DFT results

Calculations on Ag substituting for Al at the Σ3 (112)[1-10] symmetric tilt grain boundary in CsCl-type RuAl (1.15 solute atoms per nm²) with r2SCAN (remark: not checked against measurements; a lower, rearranged form isn't counted) yield a segregation energy at the most favourable site relative to the corresponding bulk RuAl site, negative if bound of -0.63 eV.